formula; symmetry; theory; volume per atom [Å3/atom]
CaGaLiNi; R3m, rhombohedral; PET-OMat-S (machine-learned potential); 19.0
Al3CuRu2; Cmmm, orthorhombic; GGA-PBEsol; 13.0